With HSE12s, we obtain for a (010)-oriented Au4PdSc surface [No. 12] (12.9 Å thick layer) (remark: doubtful: it includes the strain energy of another functional's geometry) a surface formation energy of 1.2 J m⁻². Calculations on Cs2Au4AsP [Amm2] with N12 yield a formation enthalpy of -0.3 eV atom⁻¹.